(Ca, Zr) co-doped layered hexagonal AlN with 25% Ca and 25% Zr on the cation sites, layers held flat, stress-free, one quasi-random Al24Ca12Zr12N48 cell | r2SCAN+rVV10 | mean q$_B$(Al): 2.49 e | mean q$_B$(Ca): 1.41 e | mean q$_B$(Zr): 2.29 e | mean q$_B$(N): -2.17 e